Computed values

| formula | system | method | remark | result |
|---|---|---|---|---|
| hydroxylated (101) surface of α-cristobalite SiO2 with 4.9 single silanol groups nm⁻² | etch step (*NH)3SiF + HF(g) + HF(g) → (*NH)2SiF2 + *NH2 + HF(g) (HF breaking the Si-N back bond, with a second HF as the proton's relay; NH in place of three of the site's O neighbours), 1.63 nm² surface cell | ωB97M-V//r2SCAN+rVV10 | not checked against measurements; a better way to the gas may need less | desorption energy (E_des) of the gas-phase product 0.47 eV |
| gaseous P(NMe2)2 | name: bis(dimethylamido)phosphorus | binary-encounter-Bethe (BEB) theory on G0W0 levels//ωB97X-D3(BJ) | not checked against measurements | electron ionization (EI) cross-section peak energy 70 eV |
| gas-phase dissociation YCl2(NMe2)⁻ → YCl(NMe2)⁻ + Cl | - | ωB97M-V//ωB97X-D3(BJ) | not checked against measurements | E_diss at 0 K 5.33 eV |
| m-hafnia | Si atom occupying a Hf lattice site next to a Si atom occupying a Hf lattice site (Si_Hf–Si_Hf), charge +1, spin 1/2, about C1 symmetry, nucleus: Hf with 7 O at 2.03 to 2.27 Å, 3.39 Å from the atom with the most spin | DFT-HSE06 | the isotropic part lacks core polarization | smallest-magnitude principal value of the ¹⁷⁷Hf hyperfine tensor -6.18 MHz; ¹⁷⁷Hf HFC principal value A_ii (second largest in magnitude) -8.08 MHz; largest-magnitude principal value of the ¹⁷⁷Hf hyperfine tensor -8.70 MHz |
| amorphous InGaZnO_x (In/Ga/Zn molar ratio 3/2/1) | O atom (bonded to 1 In and 2 Ga at 1.91 to 2.29 Å), no defects, quench #4 | DFT-r2SCAN | such values missed their lab check; a learned potential made the glass; the sign means little, as η is near 1 | C_Q(¹⁷O) -4.48 MHz; quadrupole asymmetry parameter η 0.99 |
| gas-phase ligand exchange between MoF6 and GeH4 to form MoHF5 and GeH3F | - | PBE0-D3(BJ)//ωB97X-D3(BJ) | not checked against measurements | ΔH_rxn at 298 K 65.0 kJ mol⁻¹ |
| H2 on Si(111) whose top Si atoms each carry one CH3 | not dissociated, surface concentration 0.87E14 cm-2 | HSE06-D3//r2SCAN+rVV10 | not checked against measurements | adsorption energy (negative if bound) -0.05 eV |
| amorphous In-Ga-O with In:Ga = 2:1 | In atom (bonded to 5 O; 3.04 Å from the defect) at interstitial H (charge -1; as H on metal; nearest metals In at 1.7 Å, Ga at 2.6 Å, In at 2.8 Å, In at 3.0 Å and In at 3.4 Å) | DFT-r2SCAN | not checked against measurements; a learned potential made the glass; usually not the lowest form at this charge; includes a lasting rearrangement of the glass; without the cell's charged background, about 0.2 eV higher per unit of positive charge; with the core hole its sign may differ | In 1s binding energy shift in the initial-state approximation, relative to the In mean in the pristine film 0.05 eV; In 1s binding energy shift without final-state effects, relative to the same atom in the absence of the defect 0.00 eV |
| polar Pca2₁ phase of ZrO2 with 6.25 cat.% Nd and compensating vacancies on 1.56% of O sites | (111)-oriented film at +2% biaxial strain, single Zr30Nd2O63 special quasirandom structure | r2SCAN+rVV10 | not checked against measurements | lattice constant a 5.335 Å; b-axis lattice parameter 5.126 Å; c 5.153 Å |
| amorphous In-Zn-O with In:Zn = 1:2 | 48 Zn atoms, no defects, quench #4 | HSE06 on r2SCAN geometries | such values missed their lab check; a learned potential made the glass | mean absolute ⁶⁷Zn quadrupolar coupling constant C_Q over all sites 21.0 MHz; mean absolute ⁶⁷Zn quadrupolar coupling constant C_Q over the 38 sites coordinated by 4 O atoms 19.8 MHz; mean absolute ⁶⁷Zn quadrupolar coupling constant C_Q over the 8 sites coordinated by 5 O atoms 19.6 MHz |
| NO adsorbed on Si/Ti-terminated C54-TiSi2(131) (axes a < b < c) | - | RPBE//rev-vdW-DF2 | the same calculation in rev-vdW-DF2 missed its lab check | adsorption energy E_ads (negative = bound) -2.93 eV; ΔE_f (vs. NH3(g), H2O(g), H2(g)) 1.16 eV |
| CuAu-I ordered InGaAs2 | Si atom occupying an In lattice site (Si_In), In and Ga in alternate (001) planes (the real alloy is mostly random), charge +1, D2d symmetry, local vibrational mode: the highest of 2 | PBEsol at r2SCAN's lattice | - | harmonic vibrational frequency (64-site supercell, single k-point) 350 cm⁻¹ |